Simulation summary

Q: What does r²SCAN+rVV10 with HSE06 band edges give for the Pt2Si(100) [I4/mmm]/Ga4GeO8(20-1) [C2/m] contact (remark: this method failed a lab check: a barrier's change between two metals on one substrate)?
A: The n-type SBH is -0.18 eV and the p-type SBH is 4.43 eV.

Q: What does r²SCAN+rVV10 with HSE06 band edges give for the NdHg(100) [Pm-3m]/CdSiAs2(101) [I-42d] contact (remark: this method failed a lab check: a barrier's change between two metals on one substrate; 4f levels left out)?
A: The n-type SBH is 0.36 eV and the p-type SBH is 1.09 eV.

Q: What does r²SCAN with HSE06 band edges give for Si(110) contacted by TiSi, with C segregation (remark: this method failed its lab check)?
A: The n-type SBH is 0.46 eV and the p-type SBH is 0.66 eV.

Task: estimate the r²SCAN+rVV10 with HSE06 band edges result for Ti-terminated PbTiO3(100) with a Be(0001) overlayer.
Answer: n-type SBH 0.78 eV

Task: estimate the r²SCAN+rVV10 with HSE06 band edges result for the ZrRu(111) [Pm-3m]/InSbS3(001) [Pnma] contact (remark: this method failed a lab check: a barrier's change between two metals on one substrate).
Answer: n-type SBH 0.68 eV and p-type SBH 1.47 eV

Task: estimate the r²SCAN with HSE06 band edges result for RhTe2 on Si(110) (remark: this method failed its lab check).
Answer: n-type SBH 0.57 eV and p-type SBH 0.55 eV

Task: estimate the r²SCAN+rVV10 with HSE06 band edges result for B2O3(01−11) with an Ir(111) overlayer.
Answer: n-type SBH 4.10 eV

Task: estimate the r²SCAN with hybrid band edges result for amorphous Y0.7Ta0.3O1.8 on 4H-SiC (remark: a learned potential made the glass; this method failed a lab check: barrier for electrons).
Answer: ΔE_c (Y0.7Ta0.3O1.8 minus 4H-SiC) 0.283 eV